Computed values

| Compound | Method | Remark | Result |
|---|---|---|---|
| CH2C(C)CH + O → CH2C(C)C + OH reaction with all species adsorbed on Ru(10-15) | harmonic transition-state theory on RPBE//rev-vdW-DF2 | - | log10 of the forward rate constant in s⁻¹ (200 °C, per site at unit coverages) -3.9; log10 of the forward rate constant in s⁻¹ (300 °C, per site at unit coverages) -0.9; log10 of the forward rate constant in s⁻¹ (400 °C, per site at unit coverages) 1.3; log10 of the backward rate constant in s⁻¹ (300 °C, per site at unit coverages) 1.4 |
| the reaction MoO2I2* → MoO2I* + I* on Mo(110) | harmonic transition-state theory on r2SCAN+rVV10//rev-vdW-DF2 | the same calculation in rev-vdW-DF2 missed its lab check on barriers; it probably has a faster way to split | log10 of the forward rate constant in s⁻¹ (200 °C) 8.6; log10 of the forward rate constant in s⁻¹ (300 °C) 9.3; log10 of the forward rate constant in s⁻¹ (400 °C) 9.8; log10 of the reaction probability per collision from the gas (300 °C) 0.0 |
| reaction Ta((CH3)3CN)(N(CH3)2)3* → Ta((CH3)3CN)(N(CH3)2)2* + N(CH3)2* on Al-terminated Al3Ta(110) | harmonic transition-state theory on RPBE//rev-vdW-DF2 | the reactant is unbound in this method, so this means little | log10 of the forward rate constant in s⁻¹ (200 °C) 9.3; log10 of the forward rate constant in s⁻¹ (300 °C) 10.1; log10 of the forward rate constant in s⁻¹ (400 °C) 10.6 |
| *BF2 → *BF + *F over Ir(111) | harmonic transition-state theory on r2SCAN+rVV10//rev-vdW-DF2 | the same calculation in rev-vdW-DF2 missed its lab check on barriers | log10 of the forward rate constant in s⁻¹ (200 °C) 2.7; log10 of the forward rate constant in s⁻¹ (300 °C) 4.3; log10 of the forward rate constant in s⁻¹ (400 °C) 5.5; log10 of the backward rate constant in s⁻¹ (300 °C, per site at unit coverages) 10.0 |
| surface reaction CHNH_ads → CH_ads + NH_ads over Rh(111) | harmonic transition-state theory on r2SCAN+rVV10//rev-vdW-DF2 | the same calculation in rev-vdW-DF2 missed its lab check on barriers; the slab's lower magnetic state isn't used | log10 of the forward rate constant in s⁻¹ (200 °C) 2.7; log10 of the forward rate constant in s⁻¹ (300 °C) 4.5; log10 of the forward rate constant in s⁻¹ (400 °C) 5.8; log10 of the backward rate constant in s⁻¹ (300 °C, per site at unit coverages) -2.0 |